Calculated properties

compound, symmetry, case, functional, theoretical band gap E_g [eV], experimental value
Cl3 In1 K1, "R3, no. 146", -, HSE06 hybrid DFT, 3.01, -
ordered InI0.5Cl0.5Br2, "P1, no. 1", -, B1WC, 3.41, -
Ta2AlC, R3m, -, r2SCAN meta-GGA, 0.00, "Ta2AlC (211 MAX phase, P63/mmc): band gap = 0 eV (a metal, no gap)"
antifluorite Na2S, Fm-3m, -, PBEsol+SOC, 2.42, -
F6 Hg1 Sr2, "Immm, no. 71", -, TASK, 4.58, -
ordered Mg0.5Cd0.5S0.5Se0.5, "P3m1, no. 156", (0001)-plane biaxial strain: -1%, HSE06 hybrid DFT, 2.36, -
Cd1 Cl6 Na1 Rb1 Sn1, "R3, no. 146", -, GGA-PBEsol, 2.29, -
Hg1 Pb3 S3 Se1, "R3m, no. 160", -, HSE06 hybrid DFT, 1.02, -
Ga4TeS3, P3m1, -1.5% biaxial strain in the (0001) plane, vdW-DF2, 0.00, -
ordered Ba0.5Sr0.5Ru2GeAs0.5P0.5, "Amm2, no. 38", -, HSE06 hybrid DFT, 0.00, -
Sc3GaN4, Pmmm, -, HSE06 hybrid DFT, 1.58, -
Ba1 Ge1 Pt1 Zn2, "I4mm, no. 107", -, BLYP, 0.00, -